[r2SCAN meta-GGA] trigonal HfZr₃C₂ in P3̄m1: 5d-projected electron count per Hf site in the occupied bands = 2.8, centroid of the occupied Hf 5d PDOS (E_F = 0) = -2.31 eV, 4d-projected electron count per Zr site in the occupied bands = 2.9, centroid of the occupied Zr 4d PDOS (E_F = 0) = -2.25 eV, 2p-projected electron count per C site in the occupied bands = 3.3, centroid of the occupied C 2p PDOS (E_F = 0) = -3.36 eV
[r²SCAN+U+rVV10] triclinic NiCo₅O₁₂ in P1̄: 3d-projected electron count per Ni site in the occupied bands = 7.9, Ni 3d-band center vs. VBM (occupied states) = -3.64 eV, 3d-projected electron count per Co site in the occupied bands = 6.9, Co 3d-band center vs. VBM (occupied states) = -3.55 eV, 2p-projected electron count per O site in the occupied bands = 4.8, O 2p-band center vs. VBM (occupied states) = -3.04 eV
[r2SCAN meta-GGA] orthorhombic Ce₂Ni₇P₄ in Pmn2₁: 5d-projected electron count per Ce site in the occupied bands = 2.6, centroid of the occupied Ce 5d PDOS (E_F = 0) = -3.34 eV, 4f-projected electron count per Ce site in the occupied bands = 1.1, centroid of the occupied Ce 4f PDOS (E_F = 0) = -0.70 eV, 3d-projected electron count per Ni site in the occupied bands = 8.8, centroid of the occupied Ni 3d PDOS (E_F = 0) = -2.28 eV
[r²SCAN+U] orthorhombic Ca₂MnGaO₅ in Pnma: 2p-projected electron count per O site in the occupied bands = 5.2, centroid of the occupied O 2p PDOS (E_F = 0) = -3.50 eV
[r2SCAN meta-GGA] monoclinic Y₄Pd₂InGe₄ in C2/m: 4d-projected electron count per Y site in the occupied bands = 2.1, centroid of the occupied Y 4d PDOS (E_F = 0) = -2.42 eV, 4d-projected electron count per Pd site in the occupied bands = 9.3, centroid of the occupied Pd 4d PDOS (E_F = 0) = -3.42 eV, 5s-projected electron count per In site in the occupied bands = 1.1, centroid of the occupied In 5s PDOS (E_F = 0) = -6.09 eV
[r2SCAN meta-GGA] monoclinic La₂CuSi₂ in C2/m: 5d-projected electron count per La site in the occupied bands = 2.2, centroid of the occupied La 5d PDOS (E_F = 0) = -2.15 eV, 4f-projected electron count per La site in the occupied bands = 0.2, centroid of the occupied La 4f PDOS (E_F = 0) = -1.69 eV, 3d-projected electron count per Cu site in the occupied bands = 9.7, centroid of the occupied Cu 3d PDOS (E_F = 0) = -3.43 eV
[r2SCAN meta-GGA] orthorhombic Gd₂AuGe in Amm2: 5d-projected electron count per Gd site in the occupied bands = 2.0, centroid of the occupied Gd 5d PDOS (E_F = 0) = -2.30 eV, 4f-projected electron count per Gd site in the occupied bands = 7.1, centroid of the occupied Gd 4f PDOS (E_F = 0) = -5.53 eV, 5d-projected electron count per Au site in the occupied bands = 9.5, centroid of the occupied Au 5d PDOS (E_F = 0) = -5.15 eV
[r2SCAN meta-GGA] tetragonal TbCoSi₃ in I4mm: 5d-projected electron count per Tb site in the occupied bands = 2.4, centroid of the occupied Tb 5d PDOS (E_F = 0) = -3.65 eV, 3d-projected electron count per Co site in the occupied bands = 8.1, centroid of the occupied Co 3d PDOS (E_F = 0) = -2.40 eV, 3p-projected electron count per Si site in the occupied bands = 2.7, centroid of the occupied Si 3p PDOS (E_F = 0) = -4.30 eV
[r2SCAN meta-GGA] orthorhombic V in Fddd: 3d-projected electron count per V site in the occupied bands = 4.0, centroid of the occupied V 3d PDOS (E_F = 0) = -1.51 eV
[r2SCAN meta-GGA] Al2CrS4 in Imma: 3p-projected electron count per Al site in the occupied bands = 1.6, 3d-projected electron count per Cr site in the occupied bands = 4.8, centroid of the occupied Cr 3d PDOS (E_F = 0) = -2.70 eV, 3p-projected electron count per S site in the occupied bands = 4.8, centroid of the occupied S 3p PDOS (E_F = 0) = -4.92 eV
[r2SCAN meta-GGA] hexagonal Ti₄GaAlO₂ in P6̄m2: 3p-projected electron count per Al site in the occupied bands = 2.3, centroid of the occupied Al 3p PDOS (E_F = 0) = -3.06 eV, 2p-projected electron count per O site in the occupied bands = 4.9, centroid of the occupied O 2p PDOS (E_F = 0) = -7.29 eV
[r2SCAN meta-GGA] monoclinic CaBi₂RuO₈ in P2/m: 2p-projected electron count per O site in the occupied bands = 4.9, centroid of the occupied O 2p PDOS (E_F = 0) = -3.51 eV
[r2SCAN meta-GGA] tetragonal Hf₂Fe₂Ir₂ZnAl in P4̄m2: 5d-projected electron count per Hf site in the occupied bands = 3.2, centroid of the occupied Hf 5d PDOS (E_F = 0) = -2.98 eV, 3d-projected electron count per Fe site in the occupied bands = 6.8, centroid of the occupied Fe 3d PDOS (E_F = 0) = -2.20 eV, 5d-projected electron count per Ir site in the occupied bands = 8.1, centroid of the occupied Ir 5d PDOS (E_F = 0) = -3.22 eV
[r2SCAN meta-GGA] BaGe7N10 in Pc: 2p-projected electron count per N site in the occupied bands = 4.4, N 2p-band center vs. VBM (occupied states) = -2.94 eV
[r²SCAN+rVV10] tetragonal RbNaTl₂Cl₈ in I4̄: 4p-projected electron count per Rb site in the occupied bands = 6.0, Rb 4p-band center vs. VBM (occupied states) = -7.90 eV, 6s-projected electron count per Tl site in the occupied bands = 1.0, Tl 6s-band center vs. VBM (occupied states) = -5.67 eV, 6p-projected electron count per Tl site in the occupied bands = 1.3, 3p-projected electron count per Cl site in the occupied bands = 5.5
[r2SCAN meta-GGA] orthorhombic La₂GaGe in Amm2: 4p-projected electron count per Ga site in the occupied bands = 2.1, centroid of the occupied Ga 4p PDOS (E_F = 0) = -1.76 eV, 4s-projected electron count per Ge site in the occupied bands = 1.3, centroid of the occupied Ge 4s PDOS (E_F = 0) = -8.22 eV, 4p-projected electron count per Ge site in the occupied bands = 2.9, centroid of the occupied Ge 4p PDOS (E_F = 0) = -2.08 eV